Q: What does mBEEF give for Bi replacing Zr in ZrTi2N3 (P-3m1, no. 164) (1-in-8 replacement) (remark: doubtful: it includes the strain energy of another functional's geometry)?
A: The substitution energy is 8.22 eV.

Q: What does LDA give for Ga replacing vanadium in yttrium vanadate (I41/amd, no. 141) (1-in-8 replacement) (remark: doubtful: it includes the strain energy of another functional's geometry)?
A: The substitution energy is 7.97 eV.

Task: estimate the HSE06 result for Ga replacing Zr in cubic zirconium pyrovanadate (Pa-3, no. 205) (1-in-4 replacement) (remark: doubtful: it includes the strain energy of another functional's geometry).
Answer: substitution energy 8.74 eV

Task: estimate the r2SCAN-L result for Si replacing Al in Hf2ZrAl (P4/mmm, no. 123) (1-in-8 replacement) (remark: doubtful: it includes the strain energy of another functional's geometry).
Answer: substitution energy 0.05 eV

Q: What does LDA give for Zn replacing In (next to 3 P and 1 Sb) in In2GaP2Sb (Cm, no. 8) (1-in-12 replacement) (remark: doubtful: it includes the strain energy of another functional's geometry)?
A: The substitution energy is 0.02 eV.

Task: estimate the r2SCAN+rVV10 result for As replacing O in Ba3NiN2O (P4/mmm, no. 123) (1-in-4 replacement).
Answer: substitution energy 4.68 eV

Task: estimate the PBEsol result for Sr replacing Eu in EuPt4In (F-43m, no. 216) (1-in-4 replacement).
Answer: substitution energy 0.72 eV

Task: estimate the rVV10 result for Cl replacing S (site 1 of 3) in WMo3S3Se5 (Pm, no. 6) (1-in-6 replacement).
Answer: substitution energy 0.99 eV

Q: What does PET-OMat-S (machine-learned potential) give for Pt replacing Co in MnCo2Sn (Fm-3m, no. 225) (1-in-16 replacement)?
A: The substitution energy is -0.35 eV.

Task: estimate the SevenNet-l3i5 (machine-learned potential) result for Zn replacing Li in LiMgH3 (R-3, no. 148) (1-in-8 replacement).
Answer: substitution energy 1.61 eV

Task: estimate the HSE06 result for Sb replacing Sn (site 1 of 3) in ordered Sn0.3Ge0.6Si0.1 (Cm, no. 8) (1-in-9 replacement).
Answer: substitution energy 0.80 eV

Task: estimate the r2SCAN+rVV10 result for Ge replacing Si (site 5 of 5) in HfCo2NiSi5 (P3m1, no. 156) (1-in-20 replacement).
Answer: substitution energy 0.54 eV

Task: estimate the HSE06 result for P replacing N in LaHfNO2 (I212121, no. 24) (1-in-6 replacement).
Answer: substitution energy 2.38 eV

Task: estimate the HSE06 result for Ga replacing Pt in Pt2NiAl3 (P-4m2, no. 115) (1-in-8 replacement) (remark: doubtful: it includes the strain energy of another functional's geometry).
Answer: substitution energy 2.12 eV

Q: What does PET-OMAD-S (machine-learned potential) give for Pd substituting for Ir in YIrSn (Pnma) (1 in 8)?
A: The substitution energy is -0.42 eV.

Task: estimate the rev-vdW-DF2 result for Se replacing S (site 2 of 2) in Y6SbP2S3 (P-1, no. 2) (1-in-9 replacement) (remark: doubtful: it includes the strain energy of another functional's geometry).
Answer: substitution energy 0.61 eV

Q: What does PBEsol give for As replacing Si in LaGa2Si2 (P-3m1, no. 164) (1-in-18 replacement)?
A: The substitution energy is -0.63 eV.

Task: estimate the PBEsol result for Ir replacing Si (site 2 of 2) in coesite (silicon(IV) oxide) (1-in-8 replacement).
Answer: substitution energy 9.98 eV

Task: estimate the PBEsol result for Se replacing Sb (site 1 of 3) in Al6P2AsSb3 (P3m1, no. 156) (1-in-12 replacement) (remark: doubtful).
Answer: substitution energy -0.72 eV

Task: estimate the r2SCAN result for Cd replacing Cu (next to 8 Au and 4 Zn) in Au4Cu3Zn (C2/m, no. 12) (1-in-12 replacement).
Answer: substitution energy 0.02 eV

Task: estimate the r2SCAN+D3(BJ) result for P replacing O in rhombohedral barium bismuth oxide (1-in-18 replacement) (remark: doubtful: it includes the strain energy of another functional's geometry).
Answer: substitution energy 5.12 eV

Q: What does MACE-MPA-0 (machine-learned potential) give for As replacing Ge (5-fold site) in CaPdPtGe2 (Cmme, no. 67) (1-in-12 replacement)?
A: The substitution energy is -0.12 eV.

Task: estimate the rVV10 result for Zn replacing In in InGa5S6 (P3m1, no. 156) (1-in-4 replacement) (remark: doubtful).
Answer: substitution energy 0.48 eV

Task: estimate the r2SCAN result for In replacing Zn (next to 12 Zn) in PdZn7 (Fm-3m, no. 225) (1-in-28 replacement) (remark: doubtful).
Answer: substitution energy 0.87 eV

Q: What does HSE06 give for Pb replacing Ta in Ta2Nb2MoP5 (P-6m2, no. 187) (1-in-6 replacement) (remark: doubtful: it includes the strain energy of another functional's geometry)?
A: The substitution energy is 6.00 eV.

Q: What does PBEsol give for Te replacing Se (4-fold site) in Rh4InSe8 (I-4m2, no. 119) (1-in-16 replacement) (remark: doubtful: the cell isn't fully relaxed)?
A: The substitution energy is 0.28 eV.

Q: What does HSE06 give for Pd replacing Ti in rocksalt titanium(IV) carbide (1-in-16 replacement)?
A: The substitution energy is 5.23 eV.

Q: What does MACE-MPA-0 (machine-learned potential) give for Pt replacing Ni (next to 2 Co, 8 Fe and 2 Ni) in Fe4CoNi3 (I4/mmm, no. 139) (1-in-12 replacement)?
A: The substitution energy is -0.30 eV.

Q: What does PBEsol give for Pb replacing Al (next to 9 Al and 3 Cr) in CrAl5 (C2/c, no. 15) (1-in-30 replacement)?
A: The substitution energy is 2.33 eV.

Q: What does HSE06 give for Hg replacing Tl (site 1 of 2) in RbTl2InBr4 (P2/m, no. 10) (1-in-8 replacement) (remark: doubtful: it includes the strain energy of another functional's geometry)?
A: The substitution energy is 1.74 eV.

Q: What does HSE06 give for K replacing Ba in BaV3O8 (P21/m, no. 11) (1-in-4 replacement) (remark: doubtful: it includes the strain energy of another functional's geometry)?
A: The substitution energy is 4.15 eV.

Task: estimate the WC result for Zn replacing In (next to 3 As and 1 P) in In2Ga3P2As3 (Cm, no. 8) (1-in-6 replacement) (remark: doubtful: it includes the strain energy of another functional's geometry).
Answer: substitution energy 0.09 eV